DFT results

Q: What does B3LYP-D4/C-PCM with 12 explicit outer waters give for [Ru(C2H3N3)(OH)(H2O)4]2+ in water (octahedral, doublet, ligand bound by 1 ring N, protonated at ring N; ligand, in any protonation state: 1,2,3-triazole)?
A: The mean bond length from Ru to the ligand's ring N is 2.034 Å, the mean bond length from Ru to hydroxide is 1.965 Å, the mean bond length from Ru to water is 2.090 Å, the number of hydrogen bonds donated to the outer waters is 9 and the number of hydrogen bonds accepted from the outer waters is 4.

Q: What does B3LYP-D4/C-PCM with 12 explicit outer waters give for aqueous-phase [Ru(CH3N5)(OH)2(H2O)3]+ (octahedral, doublet, ligand bound by 1 ring N, protonated at ring N; ligand, in any protonation state: 5-aminotetrazolate)?
A: The mean bond length from Ru to the ligand's ring N is 2.041 Å, the mean bond length from Ru to hydroxide is 1.981 Å, the mean bond length from Ru to water is 2.123 Å, the number of hydrogen bonds donated to the outer waters is 7 and the number of hydrogen bonds accepted from the outer waters is 3.